First-principles data

| crystal | space group | system | method | remark | result |
|---|---|---|---|---|---|
| Nb2B3 | Cmcm, No. 63 | r2SCAN cell and atomic positions, with b > a > c | HSE06 | - | ballistic conductance per area (across the (001) plane) 0.799 ×10¹⁵ S/m²; ballistic conductance per area (across the (100) plane) 0.707 ×10¹⁵ S/m²; ballistic conductance per area (across the (010) plane) 0.548 ×10¹⁵ S/m²; ballistic conductance per area (across the (110) plane) 0.704 ×10¹⁵ S/m²; ballistic conductance per area (across the (101) plane) 0.727 ×10¹⁵ S/m²; ballistic conductance per area (across the (011) plane) 0.795 ×10¹⁵ S/m² |
| Cu3Au-type PtCu3 | - | DFT-r2SCAN optimised crystal structure | LAK | - | ballistic conductance per area (across the (001) plane) 0.804 ×10¹⁵ S/m²; ballistic conductance per area (across the (110) plane) 0.875 ×10¹⁵ S/m²; ballistic conductance per area (across the (111) plane) 0.882 ×10¹⁵ S/m² |
| LuZn3 | Pnma, No. 62 | after r2SCAN structural relaxation, unit cell with b < a < c | r2SCAN | - | ballistic conductance per area (across the (001) plane) 0.328 ×10¹⁵ S/m²; ballistic conductance per area (across the (100) plane) 0.464 ×10¹⁵ S/m²; ballistic conductance per area (across the (010) plane) 0.530 ×10¹⁵ S/m²; ballistic conductance per area (across the (110) plane) 0.520 ×10¹⁵ S/m²; ballistic conductance per area (across the (101) plane) 0.460 ×10¹⁵ S/m²; ballistic conductance per area (across the (011) plane) 0.511 ×10¹⁵ S/m² |
| Zr3Cu2Zn | Fd-3m, No. 227 | DFT-r2SCAN optimised crystal structure | r2SCAN | - | ballistic conductance per area (across the (001) plane) 0.409 ×10¹⁵ S/m²; ballistic conductance per area (across the (110) plane) 0.406 ×10¹⁵ S/m²; ballistic conductance per area (across the (111) plane) 0.410 ×10¹⁵ S/m² |
| tetragonal Nb5Ge3 | - | DFT-r2SCAN optimised crystal structure | LAK | - | ballistic conductance per area (across the (001) plane) 0.267 ×10¹⁵ S/m²; ballistic conductance per area (across the (100) plane) 0.331 ×10¹⁵ S/m²; ballistic conductance per area (across the (110) plane) 0.342 ×10¹⁵ S/m²; ballistic conductance per area (across the (101) plane) 0.298 ×10¹⁵ S/m²; ballistic conductance per area (across the (111) plane) 0.311 ×10¹⁵ S/m² |
| fluorite-type NiSi2 | - | DFT-r2SCAN optimised crystal structure | r2SCAN | - | ballistic conductance per area (across the (001) plane) 0.509 ×10¹⁵ S/m²; ballistic conductance per area (across the (110) plane) 0.539 ×10¹⁵ S/m²; ballistic conductance per area (across the (111) plane) 0.572 ×10¹⁵ S/m² |
| PtBi2 | P31m, No. 157 | DFT-r2SCAN optimised crystal structure | r2SCAN | without dispersion, so weakly bound layers or chains may lie too far apart | ballistic conductance per area (across the (0001) plane) 0.271 ×10¹⁵ S/m²; ballistic conductance per area (across the (10-10) plane) 0.232 ×10¹⁵ S/m²; ballistic conductance per area (across the (11-20) plane) 0.238 ×10¹⁵ S/m²; ballistic conductance per area (across the (10-11) plane) 0.266 ×10¹⁵ S/m² |
| 211 MAX phase Ti2AlC | - | - | PBEsol | not checked against measurements | ballistic conductance per area (across the (0001) plane) 0.181 ×10¹⁵ S/m²; ballistic conductance per area (across the (10-10) plane) 0.541 ×10¹⁵ S/m²; ballistic conductance per area (across the (11-20) plane) 0.514 ×10¹⁵ S/m²; ballistic conductance per area (across the (10-11) plane) 0.536 ×10¹⁵ S/m²; ballistic conductance per area (mean over all planes) 0.447 ×10¹⁵ S/m² |
| Cu3AsS4 | P-43m, No. 215 | DFT-r2SCAN optimised crystal structure | r2SCAN + SOC | - | ballistic conductance per area (across the (001) plane) 0.178 ×10¹⁵ S/m²; ballistic conductance per area (across the (110) plane) 0.183 ×10¹⁵ S/m²; ballistic conductance per area (across the (111) plane) 0.179 ×10¹⁵ S/m² |
| Ba4Bi3 | I-43d, No. 220 | DFT-r2SCAN optimised crystal structure | PBEsol | without dispersion, so weakly bound layers or chains may lie too far apart | ballistic conductance per area (across the (001) plane) 0.169 ×10¹⁵ S/m²; ballistic conductance per area (across the (110) plane) 0.164 ×10¹⁵ S/m²; ballistic conductance per area (across the (111) plane) 0.165 ×10¹⁵ S/m² |
| YOsB4 | Pbam, No. 55 | r2SCAN cell and atomic positions, with b > a > c | r2SCAN | - | ballistic conductance per area (across the (111) plane) 0.242 ×10¹⁵ S/m² |
| D022 TaPd3 | - | - | RPBE | not checked against measurements | ballistic conductance per area (across the (001) plane) 0.431 ×10¹⁵ S/m²; ballistic conductance per area (across the (100) plane) 0.496 ×10¹⁵ S/m²; ballistic conductance per area (across the (110) plane) 0.536 ×10¹⁵ S/m²; ballistic conductance per area (across the (101) plane) 0.481 ×10¹⁵ S/m²; ballistic conductance per area (across the (111) plane) 0.524 ×10¹⁵ S/m²; ballistic conductance per area (mean over all planes) 0.489 ×10¹⁵ S/m² |